{"compound": "tetragonal PuCu₂Si₂", "space_group": "I4/mmm, #139", "method": "GGA-PBEsol", "net magnetic moment μ [μ_B/atom]": 0.00}
{"compound": "MnFe6Pd", "space_group": "Pmm2", "method": "r²SCAN", "net magnetic moment μ [μ_B/atom]": 2.57}